First-principles data

AsFeO6V (space group P42nm) was studied in r2SCAN+U, where its frequency of the highest phonon mode equals 810 cm^-1, its mean vibrational frequency equals 418 cm^-1, its θ_D (from mean phonon frequency) equals 802 K, its largest phonon band gap equals 0 cm^-1, its zero-point energy correction equals 77.7 meV atom⁻¹ and its c_v at 298 K equals 0.574 J/g·K.